orthorhombic Al₃In₅ (Amm2, #38) | mBEEF (remark: doubtful: the cell and its end members may not have kept one structure) | ΔE_mix vs. P63/mmc Al and P63/mmc In 135.3 meV per atom
hexagonal AlIn₃ (P6₃/mmc, #194) | PET-MAD-S 1.6 (machine-learned potential) (remark: doubtful: the cell and its end members may not have kept one structure) | ΔE_mix vs. P63/mmc Al and P63/mmc In 123.6 meV per atom